Calculations on SrBaNF (space group R3m) with PBE+D4 yield an average ε∞ of 5.184 and a long-wavelength refractive index n∞ averaged over polarisation directions of 2.277.

Calculations on the (11-20) facet of ordered NaLiTe0.5Se0.5 (space group R3m) (9.4 Å thin film) with HSE06@PBE yield a valence band maximum below the vacuum level of 4.96 eV.

Calculations on the (001) facet of rocksalt LuN (4.7 Å thin film) with PBE+rVV10L yield a valence band maximum below the vacuum level of 3.09 eV.

With r2SCAN+SOC, we obtain for the (010) facet of Bi2Ir (space group P2_1/c) (13.6 Å thin film) a work function Φ of 4.23 eV.

With GGA-PBE, we obtain for tin-site gallium (GaSn) (site 1 of 2) in ordered Sn0.2Si0.3Ge0.5 (space group Cm) (1-in-6 replacement) a cell length a of 13.59 angstrom, a cell length b of 4.090 angstrom, a cell length c of 10.08 angstrom, an average distance from the impurity site to the 4 nearest atoms of 2.488 angstrom and a lattice volume change on a per-atom basis of -1.456 %.

Calculations on GaSr2SbO6 (space group I4/m) with MACE-MPA-0+D3(BJ) (machine-learned potential) yield a V/N of 12.4 Å³/atom.

Calculations on InAlSc4N6 (space group Pm) with GGA-PBEsol (remark: doubtful) yield a hole effective mass mh* harmonically averaged over directions of 0.631 mₑ.

With PET-OMAD-S (machine-learned potential), we obtain for zinc-site gallium (GaZn) (site 3 of 3) in ordered Mg0.5Zn0.5O (space group C2) (1-in-9 replacement) a substitution energy of -0.19 eV.